Calculated properties

Zn4SiO6 (space group P3), temperature: 300, bands: hse06, carriers: electrons, doping: 19; r2SCAN's bands fitted to HSE06's (without spin-orbit coupling); HSE06 energy gap Eg of the underlying band structure 3.89 eV